DFT results

Formula; Symmetry; Functional; Remark; ΔH_f [eV per atom]
Sr5Mg; P4/mmm; MS1; doubtful: it includes the strain energy of another functional's geometry; 0.00
YAgCuIn; F-43m; OFR2; -; -0.35
K4Ca2Cd2Bi3Sb; Fmm2; LDA; -; -0.65
Nb4N3; Cmmm; r²SCAN+D3(BJ); -; -1.14
Hf3Si5; P-62m; MS0; -; -0.25
L21 MnRu2Sb; -; HSE06; -; -0.39
Sn4Si3C; P3m1; HSE06; -; 0.48
AuCu3O2; P2; HSE06; -; -0.34
CaZn2O3; P63mc; PBEsol; -; -1.86
NaBaBi; P4/nmm; r2SCAN; -; -0.95
cadmium metaphosphate (CdP2O6); P-31m; LDA; doubtful: it includes the strain energy of another functional's geometry; -2.26
IrPt2Sn; P4/mmm; HSE06; -; -0.36